DFT results

Crystal, Case, Theory, Remark, "Hf 4f7/2 core-level binding energy (CLBE, from the surface's pre-adsorption vacuum level, aligned to one measured peak) [eV]"
"amino-functionalized (001) facet of monoclinic-phase HfO2, carrying 3.8 NH2 bridges and 3.8 OH bridges per nm²", "surface Hf atom (bonded to 6 O; 1.7 Å below the adsorbate-free surface's top heavy atom) beside adsorbed atomic O, coverage 0.95 per nm²", PBEsol ΔSCF on r2SCAN+rVV10 geometries, "its lab check passed, but had no case like this; the surface is metastable, as it has a lower form; its calibration, in a metal, may not carry over; at best metastable, as a reacted form is lower; a bond of the surface opens; less sure for a transition metal in a compound", 20.50